DFT results

HSE06 on r2SCAN geometries gives an O atom (bonded to 2 In and 1 Ga; 4.00 Å from the defect) at an O vacancy (charge +2; the missing O was bonded to 2 In and 1 Zn; nearest metals In at 2.2 Å, Ga at 2.4 Å, Zn at 2.7 Å, Ga at 3.0 Å and In at 3.0 Å) in InGaZnO4 in the amorphous phase (remark: such values missed their lab check; a learned potential made the glass) a nuclear quadrupole coupling constant C_Q of ¹⁷O of 5.48 MHz.